1. substitutional Ni at the Al site 4.1 Å below the Al/Co-terminated CoAl(110) surface: r2SCAN+rVV10 on rescaled rev-vdW-DF2 geometries (remark: the same calculation in rev-vdW-DF2 missed its lab check on pure metals; the slab may have a lower magnetic state) substitutional defect formation energy E_f (μ_Ni from ferromagnetic bulk Ni, μ_Al from bulk Al) 2.08 eV
2. Co(0001) (clean surface), reaction Ru(EtCp)2 → C14H17Ru* + H* (by C-H scission; Ru(EtCp)2 = bis(ethylcyclopentadienyl)ruthenium) at a full inhibitor layer of 3-hexyne (bound by hexyne → C6H9* + ½ H2; 3.4 per nm²), less one molecule per cell,, slab cell with a surface area of 1.47 nm²: r2SCAN+rVV10 reacting C–H bond distance at the saddle point 1.62 angstrom, reacting H–Co bond distance at the saddle point 1.55 angstrom, reacting C–Co bond distance at the saddle point 2.01 angstrom
3. AlN(10-10) passivated with one NH2 group on every outermost Al and one H atom on every outermost N, band of the twist of CH2 bonded to C and N (3 modes per cell) at the reacting site after the step N-H* + Hf(NEtMe)4 → N-Hf(NEtMe)3* + HNEtMe, A_cell = 0.9 nm²: r2SCAN+rVV10 (remark: not checked against measurements; noisy force constants; the product may have lower forms) absolute IR intensity A per cell (E-field perpendicular to the surface) 3.4 km/mol
4. non-crystalline In–Ga–Zn oxide with [In]:[Ga]:[Zn] = 5:1:3, O atom (bonded to 1 In, 1 Ga and 2 Zn at 1.86 to 2.35 Å) (the lower in coupling of 2 such), defect-free, melt-quenched sample 1: r2SCAN with semicore states (remark: such values missed their lab check; a learned potential made the glass) NQCC C_Q for ¹⁷O -1.41 MHz
5. clean C54-TiSi2(001), Cl atom (bonded to H, and to Ti of the surface) of intact adsorbed HCl, adsorption density 0.64 nm⁻²: r2SCAN on r2SCAN+rVV10 geometries (remark: the thin slab distorts; the surface is metastable, as it has a lower form; at best metastable, as a reacted form is lower) Cl Bader charge (ground state) -0.37 e, final-state partial charge on Cl from Bader analysis, including the charge of the core hole 0.04 e, number of electrons gained by the adsorbate on core-hole formation from Bader analysis, which overestimates the charge transfer 0.77
6. face-centered cubic Rh, tantalum–vacancy complex (Ta(Rh)–Vac(Rh)), in the most stable geometry along its diffusion pathway: r2SCAN (remark: a rival form or path lies close; the same calculation in PBEsol missed its lab check) relaxation volume -1.6 Å^3
7. wurtzite ZnO, zinc-site titanium, dopant-favourable growth limit, (Δμ_Ti, Δμ_Zn) = (-3.5, 0) eV with respect to the elements: r2SCAN with HSE06 band edges + a hydrogenic model with r2SCAN's band mass (remark: not checked against measurements) formation energy at the VBM for charge state +1 -1.80 eV, formation energy at the VBM for charge state 0 0.71 eV
8. gaseous YCp2(SH): PBE0-D3(BJ) shortest centre–ligand Y–C bond length 2.604 angstrom, longest yttrium-carbon distance from centre to ligand 2.623 angstrom, interatomic distance between the central yttrium atom and the sulfur atom of the ligand 2.593 angstrom, intrinsic atomic orbital partial charge on the central yttrium 1.19 e, Bader charge of the central Y atom 1.95 e
9. As DB (AsGaIn back-bonded) near Al2O3/In0.5Ga0.5As(001) with As termination, 1.3 Å into the In0.5Ga0.5As from interface 1, the upper As-terminated (001) face of In0.5Ga0.5As against Al2O3, total charge 0, reaction: As• + H2O → As-OH + H: HISS + transition-state theory with a kT/h prefactor (remark: one path at one site in one model; the released atom ends up bonded, not free; an end point may not be fully relaxed; may include a change elsewhere in the stack; more than one step, with one saddle converged; not checked against measurements) log10 k_r (s⁻¹, ZPE-corrected, T = 125 °C) 1.4, log10 k_r (s⁻¹, ZPE-corrected, T = 400 °C) 6.3
10. bare W(110) slab, surface W atom (bonded to 10 W, and to O of the adsorbate; 0.1 Å above the adsorbate-free surface's top heavy atom; one of 2 alike) beside intact adsorbed hexafluoroacetylacetone (enol), adsorption density 0.88 nm⁻²: r2SCAN+rVV10 shortest W-W bond distance 2.70 angstrom, maximum W–W bond length 3.20 angstrom, r(W_surf–O_ads) 2.20 angstrom
11. gas-phase dissociative electron attachment e⁻ + AlMe2(SiMe3) → AlMe(SiMe3) + CH3⁻: PBE0-D3(BJ)//ωB97X-D3(BJ) (remark: not checked against measurements) thermochemical threshold at 0 K 3.34 eV
12. otherwise H-covered Ge(001)-2×1, reaction SiHCl3(g) → SiHCl2* + Cl* (dissociative adsorption; SiHCl2 goes to the Ge atom and Cl to the Si atom) at the two atoms of one dimer (bare Ge and bare Si), 2.56 nm² cell: rev-vdW-DF2//r2SCAN+rVV10 (remark: r2SCAN+rVV10 missed its lab check on barriers) activation barrier from the adsorbed state 0.34 eV, ΔE‡ measured from the infinitely separated reactants -0.05 eV, reverse barrier height E_b,rev 1.76 eV, maximum uphill energy along the reaction pathway, from any state to any later one 0.34 eV